DFT results

[DD-PBE0 on HSE06 geometries] GaN, nearest-neighbor Sc_Ga–N_i pair, charge 0, spin 1/2, about C1 symmetry, nucleus: Sc with 5 N at 2.01 to 2.16 Å, part of the defect, 2.01 Å from the atom with the most spin: spin-up minus spin-down electron count in the atom's Voronoi cell = -0.003 electrons
[B2GP-PLYP-D3(BJ)//ωB97X-D3(BJ)] gaseous AlMe2(hmds), name: (bis(trimethylsilyl)amido)dimethylaluminium (remark: not checked against measurements): adiabatic ionization energy = 7.97 eV